First-principles data

tetragonal magnesium thioaluminate (I4̄) | r²SCAN+rVV10 | shear modulus: 24 GPa | Young's modulus: 62 GPa
cubic Sc₆Ga₂N (Fm3̄m) | r2SCAN | shear modulus: 48 GPa | Young's modulus: 120 GPa